Computed values

At the HSE06 on r²SCAN geometries level, an H atom (neighbours In at 1.74 Å (which has 3 O), Zn at 1.98 Å (4 O), In at 2.34 Å (5 O); nearest O at 2.44 and 2.46 Å) at an O vacancy with one H 2.4 Å away (charge -1; as H on metal; the missing O was bonded to 2 In, 1 Ga and 1 Zn; the metals nearest to the vacant site are In at 1.5 Å, In at 1.8 Å, Zn at 2.6 Å, Ga at 2.9 Å and Zn at 3.7 Å) in amorphous mixed oxide of indium, gallium and zinc in the atomic proportions 5:1:3 (remark: such values missed their lab check, which had only other elements; a learned potential made the glass; it may ionize in a larger cell; metals trap two of the electrons, and in HSE06 such forms are almost never as stable as charge +1) shows a quadrupole coupling C_Q of ²H of 0.063 MHz and a field-gradient asymmetry η of 0.47.
According to HSE06 on r²SCAN geometries, an H atom (of a hydroxyl; nearest O at 0.971 and 2.17 Å; its O has Ga at 1.87 Å (which has 4 O), Zn at 2.16 Å (5 O)) at interstitial H (charge -1; as a hydroxyl; nearest metals Ga at 2.3 Å, Zn at 2.6 Å, Zn at 2.7 Å, Ga at 2.7 Å and Ga at 3.4 Å) in amorphous Ga-Zn-O with Ga:Zn = 1:5 (remark: such values missed their lab check, which had only other elements; a learned potential made the glass; metals trap two of the electrons, and in HSE06 such forms are almost never as stable as charge +1) has a quadrupole coupling C_Q of ²H of 0.284 MHz and a field-gradient asymmetry η of 0.05.